Compound & Space group & Case & Method & Remark & Result \\
\hline
diamond cubic silicon & - & Se–Zn defect pair (Se_Si–Zn_Si), in its lowest form at each charge & HSE06 hybrid DFT & - & transition level above the valence band top at a hydrostatic volume change of -1.5% (+1/0) 0.029 eV; transition level above the valence band top at a hydrostatic volume change of +1.5% (+1/0) 0.049 eV; transition level above the valence band top at -2% biaxial strain in the (001) plane in the most favourable orientation (+1/0) 0.018 eV; transition level above the valence band top at -1% strain under uniaxial stress along [110] in the most favourable orientation (+1/0) 0.015 eV; transition level above the valence band top at +1% strain under uniaxial stress along [110] in the most favourable orientation (+1/0) 0.031 eV \\
monoclinic ZrO2 & P21/c & C on O's site next to Sc on Zr's site, in its lowest form at each charge & HSE06 hybrid DFT & the pair may not be bound; the supercell may bias an open shell's anisotropy; its two charges lie on unlike sites or axes; not checked against measurements & transition level above the valence band top at a hydrostatic volume change of -1.5% (+1/-3) 3.391 eV; transition level above the valence band top at a hydrostatic volume change of +1.5% (+1/-3) 3.333 eV; transition level above the valence band top at -2% biaxial strain in the (001) plane (+1/-3) 3.505 eV; transition level above the valence band top at +2% biaxial strain in the (001) plane (+1/-3) 3.278 eV; transition level above the valence band top at -1% strain under uniaxial stress along [100] (+1/-3) 3.391 eV; transition level above the valence band top at +1% strain under uniaxial stress along [100] (+1/-3) 3.322 eV \\
4H-SiC & P63mc & B on Si's site next to C on Si's site, in its lowest form at each charge & HSE06 hybrid DFT & not checked against measurements & transition level above the valence band top at a hydrostatic volume change of -1.5% (+1/0) 0.375 eV; transition level above the valence band top at a hydrostatic volume change of +1.5% (+1/0) 0.400 eV; transition level above the valence band top at -2% biaxial strain in the (001) plane (+1/0) 0.316 eV; transition level above the valence band top at +2% biaxial strain in the (001) plane (+1/0) 0.382 eV; transition level above the valence band top at -1% strain under uniaxial stress along [100] in the most favourable orientation (+1/0) 0.326 eV; transition level above the valence band top at +1% strain under uniaxial stress along [100] in the most favourable orientation (+1/0) 0.389 eV \\
wurtzite gallium nitride & - & Li–Mn defect pair (Li_Ga–Mn_Ga), in its lowest form at each charge & HSE06 hybrid DFT & not checked against measurements & transition level above the valence band top at a hydrostatic volume change of -1.5% (0/-1) 1.305 eV; transition level above the valence band top at a hydrostatic volume change of +1.5% (0/-1) 1.242 eV; transition level above the valence band top at -2% biaxial strain in the (001) plane (0/-1) 1.348 eV; transition level above the valence band top at +2% biaxial strain in the (001) plane (0/-1) 1.059 eV; transition level above the valence band top at -1% strain under uniaxial stress along [100] in the most favourable orientation (0/-1) 1.235 eV; transition level above the valence band top at +1% strain under uniaxial stress along [100] in the most favourable orientation (0/-1) 1.199 eV \\
rutile SnO2 & P42/mnm & Re on Sn's site, in its lowest form at each charge & HSE06 hybrid DFT & the supercell may bias an open shell's anisotropy; not checked against measurements & transition level above the valence band top at a hydrostatic volume change of -1.5% (+2/+1) 1.797 eV; transition level above the valence band top at a hydrostatic volume change of +1.5% (+2/+1) 1.779 eV; transition level above the valence band top at -2% biaxial strain in the (001) plane (+2/+1) 1.850 eV; transition level above the valence band top at +2% biaxial strain in the (001) plane (+2/+1) 1.760 eV; transition level above the valence band top at -1% strain under uniaxial stress along [100] (+2/+1) 1.793 eV; transition level above the valence band top at +1% strain under uniaxial stress along [100] (+2/+1) 1.783 eV \\
beta-gallium oxide & - & Be–C defect pair (Be_Ga–C_O), in its lowest form at each charge & HSE06 hybrid DFT & its two charges lie on unlike sites or axes; not checked against measurements & transition level above the valence band top at a hydrostatic volume change of -1.5% (+3/+1) 2.927 eV; transition level above the valence band top at a hydrostatic volume change of +1.5% (+3/+1) 2.970 eV; transition level above the valence band top at -2% biaxial strain in the (001) plane (+3/+1) 3.067 eV; transition level above the valence band top at +2% biaxial strain in the (001) plane (+3/+1) 2.725 eV; transition level above the valence band top at -1% strain under uniaxial stress along [100] (+3/+1) 3.011 eV; transition level above the valence band top at +1% strain under uniaxial stress along [100] (+3/+1) 2.878 eV \\
rhombohedral lanthanum aluminate & R-3c & Mg–H defect pair (Mg_Al–Hᵢ), in its lowest form at each charge & HSE06 hybrid DFT & rough, as the host's stress is far from linear; the supercell may bias an open shell's anisotropy; not checked against measurements & transition level above the valence band top at a hydrostatic volume change of -1.5% (+1/0) 0.187 eV; transition level above the valence band top at a hydrostatic volume change of +1.5% (+1/0) 0.227 eV; transition level above the valence band top at +2% biaxial strain in the (001) plane (+1/0) 0.237 eV; transition level above the valence band top at -1% strain under uniaxial stress along [100] in the most favourable orientation (+1/0) 0.092 eV; transition level above the valence band top at +1% strain under uniaxial stress along [100] in the most favourable orientation (+1/0) 0.175 eV \\
wurtzite zinc oxide & - & Sn–vacancy defect pair (Sn_Zn–Vac_Zn), in its lowest form at each charge & HSE06 hybrid DFT & it may have changed its form; not checked against measurements & transition level above the valence band top at a hydrostatic volume change of -1.5% (+2/+1) 0.061 eV \\
zinc blende ZnTe & - & P–H defect pair (P_Te–Hᵢ), in its lowest form at each charge & HSE06 hybrid DFT & the pair may not be bound; not checked against measurements & transition level above the valence band top at a hydrostatic volume change of -1.5% (0/-2) 1.942 eV; transition level above the valence band top at a hydrostatic volume change of +1.5% (0/-2) 1.984 eV; transition level above the valence band top at -2% biaxial strain in the (001) plane in the most favourable orientation (0/-2) 1.869 eV; transition level above the valence band top at +2% biaxial strain in the (001) plane in the most favourable orientation (0/-2) 1.879 eV; transition level above the valence band top at -1% strain under uniaxial stress along [110] in the most favourable orientation (0/-2) 1.908 eV; transition level above the valence band top at +1% strain under uniaxial stress along [110] in the most favourable orientation (0/-2) 1.945 eV \\
zinc-blende GaAs & F-43m & Cu on Ga's site next to interstitial Li, in its lowest form at each charge & HSE06 hybrid DFT & - & transition level above the valence band top at a hydrostatic volume change of -1.5% (0/-1) 0.139 eV; transition level above the valence band top at a hydrostatic volume change of +1.5% (0/-1) 0.138 eV; transition level above the valence band top at -2% biaxial strain in the (001) plane in the most favourable orientation (0/-1) 0.120 eV; transition level above the valence band top at +2% biaxial strain in the (001) plane in the most favourable orientation (0/-1) 0.083 eV; transition level above the valence band top at -1% strain under uniaxial stress along [110] in the most favourable orientation (0/-1) 0.121 eV; transition level above the valence band top at +1% strain under uniaxial stress along [110] in the most favourable orientation (0/-1) 0.125 eV \\